Calculated properties

Crystal; Case; Functional; Remark; in-plane IR intensity per cell (x + y) [km/mol]
bare α-quartz SiO2(0001) with a siloxane-bridged termination; band of the antisymmetric Si-O stretch of O bonded to two Si (one mode per cell) at the reacting site after the step SiMe3(NMe2) → SiMe3* + NMe2*, 1.4 nm² cell; PBEsol; "not checked against measurements; the product may have lower forms; rough, from few k-points"; 240